DFT results

Compound, Symmetry, Case, Method, Remark, Result
amorphous SiOCN with 11 at.% H (Si40O40N18C10H14 model), -, "one H2 molecule, at one cell's bottleneck, in a ring of 8 Si, 1 C, 2 N and 5 O atoms, centred 2.15 Å from the nearest atom of the undisturbed glass, closest contact H to H 2.09 Å, at the transition state", r²SCAN+rVV10, "the glass is a bond-switching model; the top is approximate, as no saddle converged", harmonic wavenumber of the guest with the glass held still (highest mode) 4410 cm-1; harmonic wavenumber of the guest with the glass held still (2nd highest mode) 440 cm-1; harmonic wavenumber of the guest with the glass held still (3rd highest mode) 420 cm-1; harmonic wavenumber of the guest with the glass held still (4th highest mode) 340 cm-1; harmonic wavenumber of the guest with the glass held still (5th highest mode) 200 cm-1
a-In-Ga-O (cation ratio In:Ga = 1:2), -, "O atom (bonded to 2 In and 1 Ga; 3.90 Å from the defect) at interstitial H (charge -1; as a hydroxyl; nearest metals In at 2.6 Å, In at 2.8 Å, Ga at 2.9 Å, Ga at 3.0 Å and Ga at 3.4 Å)", LAK on r²SCAN geometries, "such values missed their lab check; a learned potential made the glass; metals trap two of the electrons, and in HSE06 such forms are almost never as stable as charge +1", quadrupole coupling C_Q of ¹⁷O 5.21 MHz
B in an interstitial site at the Si-terminated 3C-SiC(111)/Si-terminated CoSi2(111) coincidence boundary, -, "one solute atom per 1.10 nm², matched at 9:13 surface cells, rotated by 13.9°, SiC strained by 1.5% and 1.5%", r2SCAN meta-GGA, "not checked against measurements; an idealized interface, with no sites tried inside the SiC", segregation energy from an interstitial site in bulk CoSi2 (negative if bound) (most stable site) -3.03 eV
isolated neutral Pd–Bi atom pair, -, "lowest electronic state found, relative to the separate atoms", scalar-relativistic Hartree-Fock, "not checked against measurements; lacks spin-orbit coupling, which matters here", interaction energy (1.2 Å apart) 142.9 eV; interaction energy (1.3 Å apart) 93.10 eV; interaction energy (1.4 Å apart) 60.23 eV; interaction energy (1.5 Å apart) 38.94 eV; interaction energy (1.6 Å apart) 25.08 eV; interaction energy (1.8 Å apart) 10.14 eV
free-standing wurtzite (P6_3mc) AlN(0001) slab with 4 cation layers, -, "2×2 cell, with 1 × (N³⁻ added on the positive face and N³⁻ taken off on the negative face) per 33 Å² cell", r²SCAN+rVV10, not checked against measurements, change from the bulk in the spacing between cation layers 1 and 2 (counted from the polarization's positive face) -0.3 %; change from the bulk in the spacing between cation layers 2 and 3 (counted from the polarization's positive face) -0.1 %; change from the bulk in the spacing between cation layers 3 and 4 (counted from the polarization's positive face) -1.0 %
gaseous InCl2(OH2)⁺, -, "singlet, cation of: aquadichloroindium", ωB97X-D3(BJ), -, Hirshfeld charge on the In atom 0.87 e; Hirshfeld charge on each Cl atom -0.09 e; Hirshfeld charge on the aqua ligand 0.30 e
Al(acac)I2 adsorbed on Al/Co-terminated CoAl(110), -, acac: acetylacetonate, rev-vdW-DF2, "this method missed its lab check on binding energies; an adsorbate has partly split; some starts fell apart, so it may be short-lived", harmonic free energy of adsorption at 10 Pa (200 °C) -1.94 eV; harmonic free energy of adsorption at 10 Pa (300 °C) -1.66 eV; harmonic free energy of adsorption at 10 Pa (400 °C) -1.37 eV
Mg/Si co-substituted wurtzite AlN with cation-site fractions of 25% Mg and 25% Si, -, "stress-free, one quasi-random Al24Mg12Si12N48 cell", HSE06 hybrid DFT, -, longitudinal sound speed along c at open circuit 10.62 km/s
Zr, P63/mmc, Cu migration by the interstitial mechanism, optB86b-vdW on r²SCAN geometries, not checked against measurements; a lower path may be missing; activation energies built on it missed their lab check, migration barrier (in all three dimensions) 0.23 eV
the reaction Cu(CH3N(CH3)CH2C(CH3)O)* → Cu* + CH3N(CH3)CH2C(CH3)O* on Al-terminated θ-CuAl2(001), -, -, harmonic transition-state theory on rev-vdW-DF2, this method missed its lab check on barriers; the saddle has no imaginary mode on a rigid slab, log10 of the forward rate constant in s⁻¹ (200 °C) 8.9; log10 of the forward rate constant in s⁻¹ (300 °C) 9.6; log10 of the forward rate constant in s⁻¹ (400 °C) 10.0
"amorphous mixed oxide of indium, gallium and zinc in the atomic proportions 2:2:1", -, "In atom (bonded to 5 O and 1 H; to 5 O without the defect; 2.04 Å from the defect) at interstitial H (charge -1; as H on metal; nearest metals Ga at 1.8 Å, Zn at 1.9 Å, In at 2.0 Å, Ga at 3.3 Å and Zn at 3.7 Å)", LAK on r²SCAN geometries, "such values missed their lab check, which had only other elements; a learned potential made the glass; usually not the lowest form at this charge; the sign means little, as η is near 1", quadrupole coupling C_Q of ¹¹⁵In 200 MHz
AlCTa2, #194, "H_i diffusion, at the highest saddle for diffusion within the (001) plane, H next to 2 Al and 1 Ta", r2SCAN meta-GGA, -, Bader charge of H -0.91 e; Bader volume of H 6.8 Å³
"InGaZnO4 (amorphous, low density, 4.75 g/cm³)", -, "Zn atom (neighbours O at 1.96, 1.98, 2.02 and 2.02 Å; nearest metal Zn at 3.08 Å; 4.09 Å from the defect) at an O vacancy holding one H (charge 0; as H on metal; the missing O was bonded to 2 In and 1 Ga; nearest metals Ga at 1.8 Å, In at 2.0 Å, In at 3.0 Å, Zn at 3.1 Å and In at 3.8 Å)", r2SCAN meta-GGA, not checked against measurements; a learned potential made the glass; the isotropic part lacks core polarization; this form is never the stable one in HSE06, isotropic ⁶⁷Zn hyperfine coupling 3.6 MHz; principal ⁶⁷Zn hyperfine value (smallest in size) 1.8 MHz; principal ⁶⁷Zn hyperfine value (middle in size) 3.1 MHz; principal ⁶⁷Zn hyperfine value (largest in size) 6.0 MHz
gallium nitride, -, "nitrogen vacancy, charge 0, spin 1/2, about Cs symmetry, nucleus: Ga with 3 N at 1.95 to 1.96 Å, with the most spin", DD-PBE0 on HSE06 geometries, -, quadrupole coupling eQVzz/h of ⁶⁹Ga 27.9 MHz; net spin on the atom (in its Voronoi cell) 0.152 electrons
amorphous WO3 with 4.1 OH per nm² (a model of tungsten's native oxide), -, "HfCl4 adsorbed on a full inhibitor layer of (dimethylamino)trimethylsilane (bound by SiMe3(NMe2) + H* → SiC3H9* + C2H7N; 2.7 per nm²), less one molecule per cell,, 1.46 nm² cell", transition-state theory on r²SCAN+rVV10, not checked against measurements; one patch of a glass that a learned potential made; with estimated vibrations, Arrhenius activation energy of molecular desorption (250 °C) 1.09 eV; log10 of the prefactor of molecular desorption in s⁻¹ (250 °C) 17.7; log10 of the rate constant of molecular desorption in s⁻¹ (150 °C) 4.6; log10 of the rate constant of molecular desorption in s⁻¹ (250 °C) 7.1; log10 of the rate constant of molecular desorption in s⁻¹ (350 °C) 8.8
H at the (11-21)[1-100] symmetric tilt grain boundary in hcp Ru, -, "interstitial, 1.19 solute atoms per nm²", r²SCAN + Landauer transport, this method missed its lab check on pure metals' clean boundaries; the solute hardly binds there; the solute's site lies off the boundary plane; may not be converged, specific resistance added to the clean boundary's 0.011 fΩ m²; specific resistance 0.407 fΩ m²; mean electron reflection probability 38.9 %; Landauer conductance per area 0.9565 ×10¹⁵ S/m²